Calculated properties

Q: What does DD-PBE0 give for F_O in amorphous Ga-Zn oxide (Ga:Zn = 1:2) (averaged across sites, EF at the CBM, relative to half the F2 and half the O2 energies) (remark: a learned potential made the glass; not checked against measurements; some of its traps are shallow in r2SCAN, and may ionise in a larger cell)?
A: The E_f (q = -1) is -0.22 eV.

Q: What does HISS give for interstitial H near the interface of amorphous Al2O3 on ZnO(11-20) (2.7 Å into the amorphous Al2O3 from interface 1, bonded to 1 O at charge +1, bonded to 2 Al at charge -1, Fermi level at the VBM of ZnO, against H2 molecules) (remark: one site in one model; not checked against measurements)?
A: The E_f (q = -1) is 4.48 eV.

Q: What does rev-vdW-DF2 give for adsorbed cyclo-C(CHCH3)CH(O)CHCHCH on the (100) surface of rhodium (remark: this method missed its lab check)?
A: The reaction energy to form it from the gases CH4, H2O and H2 is 5.57 eV.

Q: What does r²SCAN+rVV10//rev-vdW-DF2 give for atomic H adsorbed on Si-terminated tetragonal WSi2(112) precovered with 9.6 N per nm² (1.24 nm² cell) (remark: the same calculation in rev-vdW-DF2 missed its lab check on clean surfaces; the surface itself rearranges; the layer has a lower arrangement that the search missed; may include a further rebuilding of the surface)?
A: The formation energy with H2(g) as the reference state is -1.41 eV and the ΔΔE_ads vs. clean surface (positive = weaker binding) is -0.72 eV.

Q: What does DFT-HSE06 give for interstitial O near the interface of SiO2 on Si(001) (model 3) (6.7 Å into the Si from interface 2, bonded to 2 Si at charge 0, Fermi level at the VBM of Si, against O2 molecules) (remark: one site in one model; not converged with the cell's size; not checked against measurements)?
A: The E_f (q = 0) is -2.78 eV.

Q: What does DFT-HSE06 give for V_O in amorphous In-Al-Zn-O (In:Al:Zn = 3:1:2 at. ratio) (mean over 3 sites with 1 In + 1 Al + 2 Zn around the O site, Fermi level at the conduction band minimum, against ½O2) (remark: a learned potential made the glass; not checked against measurements; some of its traps are shallow in r2SCAN, and may ionise in a larger cell)?
A: The E_f (q = 0) is 4.20 eV.

Q: What does DFT-HSE06 give for interstitial O near the interfaces of the Si(001)/SiO2/Hf0.5Zr0.5O2 stack (0.7 Å into the amorphous SiO2 from interface 2, the first interface of SiO2 with Hf0.5Zr0.5O2, bonded to 1 Hf + 2 Zr at charge 0, bonded to 1 Hf + 2 Si at charge -2, Fermi level at the VBM of Si, against O2 molecules) (remark: one site in one model; the defect moves or rebonds away from this site; not checked against measurements)?
A: The E_f (q = 0) is 1.29 eV.

Task: estimate the DFT-HSE06 result for Hf on Si's site near the interface of orthorhombic Hf0.5Zr0.5O2(100) on amorphous SiO2 (2.1 Å into the amorphous SiO2 from interface 2, at a site bonded to 4 O, Fermi level at the VBM of orthorhombic Hf0.5Zr0.5O2, against hcp Hf and Si) (remark: one site in one model; includes a wider rearrangement of the stack; not converged with the cell's size; a hybrid's energy for a metal is a doubtful reference; not checked against measurements).
Answer: E_f (q = +1) -2.48 eV and E_f (q = 0) -0.81 eV

Q: What does optB88-vdW//rev-vdW-DF2 give for adsorbed SiH3 on the silicon-terminated (111) surface of NiSi2 already bearing 1.7 PF3 per square nanometer (surface cell area 1.15 nm²) (remark: the same calculation in rev-vdW-DF2 missed its lab check on clean surfaces; an adsorbed state may be short-lived)?
A: The formation energy (reference species: SiH4(g), H2(g)) is -0.77 eV and the ΔΔE_ads vs. clean surface (positive = weaker binding) is -0.10 eV.

Task: estimate the DFT-HSE06 result for interstitial hydrogen near the 4H-SiC(11-20)/SiO2 interface (4.3 Å into the amorphous SiO2 from interface 1, bonded to 1 O at charge +1, bonded to 1 Si at charge -1, Fermi level at the VBM of 4H-SiC, against H2 molecules) (remark: one site in one model; its rebonding leaves an atom further out short of a bond; the H stays a proton, with its electrons on the stack's own atoms; not checked against measurements).
Answer: E_f (q = 0) 1.80 eV

Task: estimate the DFT-HSE06 result for O-vacancy defect near the interface between Al2SiO5 and GaN(0001) (3.3 Å into the amorphous Al2SiO5 from interface 2, the N face, (000-1), of GaN against Al2SiO5, at a site bonded to 1 Al + 1 Si, Fermi level at the VBM of GaN, against O2 molecules) (remark: one site in one model; a nearby site is lower; a lower state of another sort isn't counted; not checked against measurements).
Answer: E_f (q = +1) 3.94 eV

Task: estimate the optB88-vdW//rev-vdW-DF2 result for HCO adsorbed on Ru(10-15) precovered with 2.4 Me-amd per nm² (1.69 nm² cell, Me-amd: N,N'-dimethylacetamidinate) (remark: the same calculation in rev-vdW-DF2 missed its lab check on clean surfaces; an adsorbed state may be short-lived).
Answer: reaction energy to form it from the gases CH4, H2O and H2 0.93 eV

Q: What does HISS give for interstitial F near the interface of amorphous Al2O3 on amorphous InGaZn4O7 (5.3 Å into the amorphous Al2O3 from interface 1, bonded to 2 Al at charge +1, bonded to 1 Al at charge -1, Fermi level at the VBM of amorphous InGaZn4O7, against F2 molecules) (remark: one site in one model; includes a wider rearrangement of the stack; not checked against measurements)?
A: The E_f (q = +1) is -2.30 eV and the E_f (q = 0) is -0.86 eV.

Q: What does DFT-r2SCAN give for V_O in amorphous In-Hf-Zn-O (In:Hf:Zn = 3:1:2 at. ratio) (average over sites, Fermi energy at the conduction band bottom, with respect to ½O2) (remark: a learned potential made the glass; not checked against measurements)?
A: The E_f (q = +2) is 3.01 eV.

Task: estimate the DFT-HSE06 result for V_O in amorphous In-Sn-Zn-O (In:Sn:Zn = 3:1:2 at. ratio) (average over sites, Fermi energy at the conduction band bottom, with respect to ½O2) (remark: a learned potential made the glass; not checked against measurements).
Answer: E_f (q = +2) 2.15 eV

Task: estimate the HISS result for H interstitial in amorphous Sn-Zn-O (Sn:Zn = 2:1) (average over sites, Fermi energy at the conduction band bottom, with respect to ½H2) (remark: a learned potential made the glass; not checked against measurements; some of its traps are shallow in r2SCAN, and may ionise in a larger cell).
Answer: E_f (q = -1) 0.18 eV